DFT results

[r²SCAN on HSE06 geometries] GaN (gallium nitride), B_{Ga}–Mn_{Ga} center, spin-5/2 center with charge -1 and roughly C1 symmetry: combined contribution of all boron atoms to the net spin magnetisation = 0.01 electrons, combined contribution of all gallium atoms to the net spin magnetisation = 0.12 electrons, combined contribution of all manganese atoms to the net spin magnetisation = 4.49 electrons, combined contribution of all nitrogen atoms to the net spin magnetisation = 0.38 electrons
[PBEsol on HSE06 geometries] BN (F-43m), S on N's site next to interstitial H, charge +1, spin 1/2, about Cs symmetry (remark: this charge is never the stable one): combined contribution of all boron atoms to the net spin magnetisation = 0.55 electrons, combined contribution of all hydrogen atoms to the net spin magnetisation = 0.12 electrons, combined contribution of all nitrogen atoms to the net spin magnetisation = 0.28 electrons, combined contribution of all sulfur atoms to the net spin magnetisation = 0.04 electrons